Calculated properties

orthorhombic Zr4Nb4Sn3Ge (No. 38) was studied in PET-OMat-S (machine-learned potential) (remark: doubtful: the cell and its end members may not have kept one structure), where its mixing enthalpy with respect to I4/mmm ZrNbSn and I4/mmm ZrNbGe equals 18.97 meV/atom.